{"formula": "Fr₂PdH₆", "sg": "Fm-3m, cubic", "case": "at 2 GPa", "xc": "DFT-r2SCAN", "a [Å]": 8.819, "calculated density [g/cm3]": 5.409, "average nearest-neighbor distance [Å]": 1.969, "d_min(H–first shell) [Å]": 1.625, "longest H bond length in the first coordination shell [Å]": 1.625, "dilatation ΔV/V [%]": -11.18}
{"formula": "Cs₄Pt₂S₂TeSe", "sg": "Cm, monoclinic", "xc": "DFT-PBEsol", "remark": "without LO-TO splitting", "highest phonon wavenumber at q = 0 (without LO–TO splitting) [cm-1]": 310}
{"formula": "Cu₅Si", "sg": "P-62m, hexagonal", "xc": "DFT-PBEsol", "c33 [GPa]": 300.2, "c44 [GPa]": 56.22, "direction-averaged Drude plasma frequency [eV]": 7.216, "basal-plane Drude plasma energy ħω_p [eV]": 6.726, "Drude ħω_p (c-axis component) [eV]": 8.108, "product of resistivity and electron mean free path, averaged over directions [10⁻¹⁶ Ω m²]": 8.113}
{"formula": "Na2AuCl", "sg": "Fm-3m", "xc": "EV93", "directionally averaged hole effective mass (harmonic mean) [m_0]": 0.552}
{"formula": "BeCuGe2As4", "sg": "I-42m", "xc": "DFT-r2SCAN", "remark": "without LO-TO splitting", "highest phonon wavenumber at q = 0 (without LO–TO splitting) [cm-1]": 485}
{"formula": "AgSnF6", "sg": "P-1", "xc": "DFT-HSE06", "density of states N(E) averaged over approximately E_F ± 0.2 eV [states/eV per atom]": 0.410}
{"formula": "NbAuLi", "sg": "Cmme, orthorhombic", "case": "at 12 GPa", "xc": "DFT-r2SCAN", "lowest optical-branch frequency at the BZ center (negative for an imaginary mode) [cm-1]": 52.34}
{"formula": "MoRuNiAl", "sg": "F-43m", "case": "on the lattice of TiRuNiAl", "xc": "HISS", "magnetic moment per atom [μ_B/atom]": 0.75}
{"formula": "MgCuO2", "sg": "Cmme", "xc": "DFT-r2SCAN", "a [Å]": 6.025, "lattice constant b [Å]": 8.224, "lattice constant c [Å]": 3.024, "calculated density [g/cm3]": 5.313, "average nearest-neighbor distance [Å]": 2.006}
{"formula": "YZn₂AlGa", "sg": "F222, orthorhombic", "xc": "r2SCAN+rVV10", "density of states N(E) averaged over approximately E_F ± 0.4 eV [states/eV per atom]": 0.230, "energy relative to the composition-weighted average of YZn₂Ga₂ and YZn₂Al₂ in their I4/mmm forms [meV/atom]": -2.490}
{"formula": "zincblende Sn₀.₅Ge₀.₅", "case": "(110) biaxial strain, ε = -1.5%", "xc": "DFT-r2SCAN", "theoretical bandgap [eV]": 0.00}
{"formula": "ordered Si₀.₅Ge₀.₅", "sg": "P-3m1, trigonal", "xc": "DFT-r2SCAN", "a [Å]": 3.907, "lattice constant c [Å]": 6.460, "calculated density [g/cm3]": 3.917, "average nearest-neighbor distance [Å]": 2.396}